wurtzite-derived beryllium silicon nitride was studied in r2SCAN meta-GGA, where its most intense Raman peak equals 719 1/cm, its Raman peak area percent (strongest line) equals 41, its Raman efficiency (strongest line) equals 58 ×10⁻⁹ per cm per sr, its sum of the scattering efficiencies of all Raman lines equals 140 ×10⁻⁹ per cm per sr and its Tr(ε_∞)/3 equals 4.27.
Y4AgBiS8 (space group R3m) was studied in r²SCAN+rVV10 and r²SCAN, where its most intense Raman peak equals 311 1/cm, its Raman peak area percent (strongest line) equals 19, its Raman efficiency (strongest line) equals 820 ×10⁻⁹ per cm per sr, its sum of the scattering efficiencies of all Raman lines equals 4400 ×10⁻⁹ per cm per sr and its Tr(ε_∞)/3 equals 5.98.
Cs4Sb2O5 (space group Cm) was studied in r²SCAN+rVV10 and r²SCAN, where its most intense Raman peak equals 705 1/cm, its Raman peak area percent (strongest line) equals 22, its Raman efficiency (strongest line) equals 95 ×10⁻⁹ per cm per sr, its sum of the scattering efficiencies of all Raman lines equals 430 ×10⁻⁹ per cm per sr and its Tr(ε_∞)/3 equals 3.22.
Within r2SCAN meta-GGA, YAgW2O8 (space group C2/m) is found to have a most intense Raman peak of 938 1/cm, a Raman peak area percent (strongest line) of 24, a Raman efficiency (strongest line) of 440 ×10⁻⁹ per cm per sr, a sum of the scattering efficiencies of all Raman lines of 1800 ×10⁻⁹ per cm per sr and a Tr(ε_∞)/3 of 4.46.
ilmenite-type zinc metatitanate (space group R-3) was studied in r2SCAN meta-GGA, where its most intense Raman peak equals 705 1/cm, its Raman peak area percent (strongest line) equals 34, its Raman efficiency (strongest line) equals 810 ×10⁻⁹ per cm per sr, its sum of the scattering efficiencies of all Raman lines equals 2400 ×10⁻⁹ per cm per sr and its Tr(ε_∞)/3 equals 5.32.
Within r2SCAN meta-GGA, ordered Ba1.5Sr0.5MgTeO6 (space group R3m) is found to have a most intense Raman peak of 746 1/cm, a Raman peak area percent (strongest line) of 29, a Raman efficiency (strongest line) of 100 ×10⁻⁹ per cm per sr, a sum of the scattering efficiencies of all Raman lines of 350 ×10⁻⁹ per cm per sr and a Tr(ε_∞)/3 of 3.68.
Within r2SCAN meta-GGA, ordered ZnSn0.5Si0.5N2 (space group Pmn2_1) is found to have a most intense Raman peak of 654 1/cm, a Raman peak area percent (strongest line) of 32, a Raman efficiency (strongest line) of 360 ×10⁻⁹ per cm per sr, a sum of the scattering efficiencies of all Raman lines of 1100 ×10⁻⁹ per cm per sr and a Tr(ε_∞)/3 of 5.61.
boehmite (aluminum oxyhydroxide) (space group Cmc2_1) was studied in r²SCAN+rVV10 and r²SCAN, where its most intense Raman peak equals 3048 1/cm, its Raman peak area percent (strongest line) equals 45, its Raman efficiency (strongest line) equals 52 ×10⁻⁹ per cm per sr, its sum of the scattering efficiencies of all Raman lines equals 120 ×10⁻⁹ per cm per sr and its Tr(ε_∞)/3 equals 2.74.
Within r2SCAN meta-GGA, NaEr(PO4)F (space group C2/m) is found to have a most intense Raman peak of 1005 1/cm, a Raman peak area percent (strongest line) of 30, a Raman efficiency (strongest line) of 43 ×10⁻⁹ per cm per sr, a sum of the scattering efficiencies of all Raman lines of 140 ×10⁻⁹ per cm per sr and a Tr(ε_∞)/3 of 2.77.
Sr2YAlS5 (space group Cmc21) was studied in r2SCAN meta-GGA, where its most intense Raman peak equals 316 1/cm, its Raman peak area percent (strongest line) equals 24, its Raman efficiency (strongest line) equals 180 ×10⁻⁹ per cm per sr, its sum of the scattering efficiencies of all Raman lines equals 730 ×10⁻⁹ per cm per sr and its Tr(ε_∞)/3 equals 4.84.
ordered Mg0.4Cd0.6Se (space group I-4m2) was studied in r²SCAN+rVV10 and r²SCAN, where its most intense Raman peak equals 60 1/cm, its Raman peak area percent (strongest line) equals 70, its Raman efficiency (strongest line) equals 410 ×10⁻⁹ per cm per sr, its sum of the scattering efficiencies of all Raman lines equals 580 ×10⁻⁹ per cm per sr and its Tr(ε_∞)/3 equals 5.41.
BiAlSe3 (space group Ama2) was studied in r²SCAN+rVV10 and r²SCAN, where its most intense Raman peak equals 179 1/cm, its Raman peak area percent (strongest line) equals 30, its Raman efficiency (strongest line) equals 3700 ×10⁻⁹ per cm per sr, its sum of the scattering efficiencies of all Raman lines equals 12000 ×10⁻⁹ per cm per sr and its Tr(ε_∞)/3 equals 7.56.
Within r2SCAN meta-GGA, Sr3GeO5 (space group P-43m) is found to have a most intense Raman peak of 767 1/cm, a Raman peak area percent (strongest line) of 61, a Raman efficiency (strongest line) of 130 ×10⁻⁹ per cm per sr, a sum of the scattering efficiencies of all Raman lines of 210 ×10⁻⁹ per cm per sr and a Tr(ε_∞)/3 of 3.21.
Within r2SCAN meta-GGA, Hf2(AsO4)2(SO4) (space group Cc) is found to have a most intense Raman peak of 1011 1/cm, a Raman peak area percent (strongest line) of 8, a Raman efficiency (strongest line) of 31 ×10⁻⁹ per cm per sr, a sum of the scattering efficiencies of all Raman lines of 370 ×10⁻⁹ per cm per sr and a Tr(ε_∞)/3 of 2.78.
Within r²SCAN+rVV10 and r²SCAN, 2H-tungsten disulfide (space group P6_3/mmc) is found to have a most intense Raman peak of 357 1/cm, a Raman peak area percent (strongest line) of 59, a Raman efficiency (strongest line) of 1700 ×10⁻⁹ per cm per sr, a sum of the scattering efficiencies of all Raman lines of 3000 ×10⁻⁹ per cm per sr and a Tr(ε_∞)/3 of 10.51. Experiment gives WS2 (3R, R3m) an electronic permittivity of 6.8 (along c, 77 K, derived from reflectance at 0.83 um, liquid-nitrogen temperature).
Ta2O5 (tantalum pentoxide) (space group C2) was studied in r2SCAN meta-GGA, where its most intense Raman peak equals 726 1/cm, its Raman peak area percent (strongest line) equals 20, its Raman efficiency (strongest line) equals 170 ×10⁻⁹ per cm per sr, its sum of the scattering efficiencies of all Raman lines equals 880 ×10⁻⁹ per cm per sr and its Tr(ε_∞)/3 equals 5.49. Measurements on Ta2O5 (phase not stated) find an electronic permittivity of 4.84 (refractive index squared).